| crystal | symmetry | method | remark | magnetic moment per atom [μB/atom] |
|---|---|---|---|---|
| SbAs₇S₆ | Pm | r2SCAN+rVV10 | - | 0.0 |
| N₄O₄ | P2₁/c | r2SCAN+rVV10 | - | 0.0 |
| Ni₄Co | I4/m | DFT-r2SCAN | - | 1.0 |
| Ru₂ThSi₂ | Fddd | DFT-r2SCAN | - | 0.0 |
| ZnCu₄AgO₈ | C2/m | DFT-r2SCAN | - | 0.0 |
| VPbO₃Cl | Pnma | r2SCAN+rVV10 | - | 0.0 |
| famatinite-type GaIn₃As₄ | - | DFT-r2SCAN | - | 0.0 |
| AlV2O2(BO3) | Pbam | r2SCAN+U | - | 0.0 |
| Bi₂CuNi | P3̄m1 | DFT-r2SCAN | - | 0.0 |
| perovskite yttrium scandate | - | DFT-r2SCAN | - | 0.0 |
| Be₈Zn₃GeTe₁₂ | P1 | r2SCANh | - | 0.0 |
| SnBeCuLiS₄ | Pc | DFT-HSE06 | - | 0.0 |
| Al₂TeO₆ | P3̄1m | DFT-HSE06 | - | 0.0 |
| Y₃AsS₃ | I4₁32 | DFT-r2SCAN | - | 0.0 |
| Ti₁₇O₃₂ | I4̄m2 | DFT-r2SCAN | the magnetic order is undecided | 0.0 |
| NiMoB | Pnma | DFT-r2SCAN | - | 0.0 |